Simulation summary

| Crystal | Space group | Case | Theory | Remark | Result |
|---|---|---|---|---|---|
| YSiO | R-3m, No. 166 | neutral Si-site vacancy (VSi), 24-atom cell | r²SCAN | - | mean outward relaxation of the nearest neighbours around the defect -0.145 angstrom; maximum change in position of a host atom 0.146 angstrom |
| NaC (sodium carbide) | Immm, No. 71 | substitutional Mg impurity at the Na site (MgNa), 1 in 16 | MACE-MPA-0 (machine-learned potential) | - | energy of substitution -0.83 eV |
| BaIrIn2 | Cmcm | (110) surface, 8.2 Å film | DFT-LDA | - | work function φ 3.64 eV |
| 2H-tantalum diselenide | P63/mmc, No. 194 | substitutional Ca impurity at the Ta site (CaTa), 1 in 8 | r²SCAN | - | DOS near EF (about ±0.4 eV) 0.539 states/eV per atom |
| CdPb2O2Cl2 | C2/m, No. 12 | free-standing 2D crystal, 2 layers | rev-vdW-DF2 | - | cleavage energy 0.35 J/m^2 |
| Nb24Te7Br | R3, No. 146 | close pair | r2SCAN+SOC | - | DOS near EF (about ±0.4 eV) 0.531 states/eV per atom |
| Al4Ga2P3As3 | Pmm2, No. 25 | neutral Al-site vacancy (VAl) (site 2 of 4), 24-atom cell, from the pure elements | r²SCAN | - | formation energy 4.91 eV |
| (0 0 1) Al4Pt4Ba surface | I4/m, No. 87 | 9.2 Å film | GGA-PBEsol | - | specific surface energy 1.23 J/m^2 |
| (1 0 0) Al4Cu3Ir4Mo surface | C2, No. 5 | 4.1 Å film | vdW-DF3-opt1 | doubtful: it includes the strain energy of another functional's geometry | specific surface energy 2.46 J/m^2 |
| Au3Ag2In | P2/m | (001) surface, 19.2 Å film | TM | - | work function φ 4.43 eV |
| Al4PdY5 | P4/mmm, No. 123 | neutral interstitial C atom (C_i), 40-atom cell, from the pure elements | r²SCAN | - | formation energy -0.65 eV |
| W2SSeTe2 | P3m1, No. 156 | neutral W-site vacancy (VW) (next to 3 S and 3 Te), 24-atom cell | r2SCAN+rVV10 | - | calculated E_LUMO − E_HOMO 0.000 eV |
| MgRh2Zn2 | P4/mbm | (100) surface, 6.9 Å film | HSE | - | DOS near EF (about ±0.2 eV) 0.337 states/eV per atom |
| Sn3Ge5SeTe7 | P1, No. 1 | substitutional Sb impurity at the Te site (SbTe) (site 2 of 7), 1 in 14 | HSE | doubtful: it includes the strain energy of another functional's geometry | energy of substitution 0.66 eV |
| (10-10) AuIr2Y3Mg3 surface | P-62m, No. 189 | 19.1 Å film | r²SCAN | - | specific surface energy 1.25 J/m^2 |
| RbTl2TaSe4 | I-42m | - | SCAN | - | calculated energy gap 2.56 eV |
| Hg5GaMg2Te8 | P1, No. 1 | close pair | MS-PBEl | doubtful: it includes the strain energy of another functional's geometry | E_int of the pair (< 0 for attraction) 0.492 eV |
| (1 1 0) Al3Ru5Ti2 surface | P2/m, No. 10 | 11.1 Å film | GGA-PBEsol | - | DOS near EF (about ±0.2 eV) 0.642 states/eV per atom |
| Al5GaP3Sb3 | Pmm2, No. 25 | neutral Al-site vacancy (VAl) (next to 4 P), 24-atom cell | HSE | doubtful: the moment doesn't fit the electron count, so bands are partly filled on this k-mesh | calculated max. energy gap near EF 0.620 eV; calculated E_LUMO − E_HOMO 0.000 eV; net spin magnetization integrated over the cell 2.5 μB; maximum site-projected spin moment 0.406 μB |
| PtCu3 | Pm-3m | Re substituting for Pt, 1 in 8 | r2SCAN+SOC | doubtful: it includes the strain energy of another functional's geometry | energy of substitution 2.77 eV |
| Heusler CeCu2In | - | neutral antisite Cu on the Ce sublattice, 32-atom supercell, elemental reference states | GGA-PBEsol | - | formation energy 1.88 eV |
| MgCdSSe | Cm | neutral Se-on-S antisite (next to 2 Cd and 2 Mg), 36-atom cell | HSE | - | mean outward relaxation of the nearest neighbours around the defect 0.088 angstrom; maximum change in position of a host atom 0.110 angstrom |
| Rh2NpGe2 | I4/mmm, No. 139 | - | HSE | - | DOS near EF (about ±0.2 eV) 0.327 states/eV per atom; spin polarization near EF 8.18 %; maximum site-projected spin moment 3.820 μB |
| NiCa6As2 | P-62m, No. 189 | neutral Ni antisite on the As site (NiAs), 27-atom cell | PBEsol+DMFT | - | long-time d-shell moment in the paramagnet (maximum over sites) 0.042 μB; largest unscreened (instantaneous) d-shell local moment 0.873 μB |